First-principles data

Calculations on a (11-20) film of FrCrSe2 (about 8 Å thick (on the ordered crystal's own axes), with Na for the outermost Fr) with r²SCAN yield a max. atomic spin moment ms of 3.254 μ_B.
Calculations on Rb₄MnBr₆ in R-3c with TASK yield a max. atomic spin moment ms of 4.635 μ_B.
Calculations on a bismuth atom occupying a sulfur lattice site (4-fold site) in Li₅PS₄Cl₂ in Amm2 (Bi doping level: 6.25%) with GGA-PBEsol yield a max. atomic spin moment ms of 0.261 μ_B.
Calculations on MnPdO₄ in C2/m with r²SCAN+rVV10 (remark: not the ground state) yield a max. atomic spin moment ms of 2.709 μ_B.
With r²SCAN, we obtain for a (110) film of TiCo2Si (about 8 Å thick, with Ni for the outermost Co) (remark: doubtful) a max. atomic spin moment ms of 1.187 μ_B.
With r²SCAN, we obtain for neutral molybdenum on the lithium site in Li₂MoOF₅ in Cm (supercell size: 27 atoms) (remark: doubtful: differences from other cells or methods may come from unequal k-meshes, smearings or other settings) a max. atomic spin moment ms of 1.695 μ_B.
Calculations on the (11-20) facet of La₂CoRhO₆ in R-3 (d_slab = 5.6 Å) with HISS yield a max. atomic spin moment ms of 1.845 μ_B.
Calculations on SmSeO3Cl in Pnma with GGA-PBEsol yield a max. atomic spin moment ms of 4.918 μ_B.
With HSE, we obtain for the (100) surface of SmNi2Ge2 in I4/mmm (4.1 Å film) (remark: doubtful: the result may have an error that comes from the set-up or the analysis) a max. atomic spin moment ms of 5.799 μ_B.
Calculations on Ni2AgZnF8 in Cmmm with r²SCAN (remark: not the ground state) yield a max. atomic spin moment ms of 1.702 μ_B.
Calculations on Rb₆Ag₃Cr₃Se₂Cl₁₆ in P1 (middle pair) with HSE yield a max. atomic spin moment ms of 2.972 μ_B.
Calculations on a neutral vanadium monovacancy in Na₂NiVF₇ in Imma (supercell size: 44 atoms) with GGA-PBEsol (remark: not the ground state) yield a max. atomic spin moment ms of 1.548 μ_B.